Within r2SCAN+U, AgCuAlF6 (space group C2/c) is found to have a magnetic moment per atom of 0.0 μ_B/atom.
Within r2SCAN, CrCoIr2 (space group #25) is found to have a magnetic moment per atom of 0.1 μ_B/atom.
La3MnSe6 (space group #36) was studied in r2SCAN+rVV10, where its magnetic moment per atom equals 0.4 μ_B/atom.
Within r2SCAN, Pa2CHTe2 (space group #72) is found to have a magnetic moment per atom of 0.2 μ_B/atom.
Within r2SCAN, Ta2VPt3 (space group #51) is found to have a magnetic moment per atom of 0.0 μ_B/atom.
K3Sc2PaTe6 (space group #12) was studied in r2SCAN+rVV10, where its magnetic moment per atom equals 0.2 μ_B/atom.
Within r2SCAN+U, Rb3Ag2PuCl9 (space group C2/m) is found to have a magnetic moment per atom of 0.3 μ_B/atom.
CoRu4Ir (space group #38) was studied in r2SCAN, where its magnetic moment per atom equals 0.0 μ_B/atom.
Mn2Au3 (space group C2/m) was studied in r2SCAN, where its magnetic moment per atom equals 0.0 μ_B/atom.
Within r2SCAN, CrNi14Pt (space group #123) is found to have a magnetic moment per atom of 0.9 μ_B/atom.
Within r2SCAN, K4PuO5 (space group #2) is found to have a magnetic moment per atom of 0.2 μ_B/atom.
orthorhombic K2Co2(SO4)3 was studied in r2SCAN+U, where its magnetic moment per atom equals 0.0 μ_B/atom.
Na2U2VS6 (space group #12) was studied in r2SCAN, where its magnetic moment per atom equals 0.6 μ_B/atom.
Within r2SCAN, ytterbium dicarbide (space group #139) is found to have a magnetic moment per atom of 0.1 μ_B/atom.
Within r2SCAN+U, LiBaNiF6 (space group #9) is found to have a magnetic moment per atom of 0.1 μ_B/atom.
Within r2SCAN, EuLuSi4N7 (space group #186) is found to have a magnetic moment per atom of 0.5 μ_B/atom.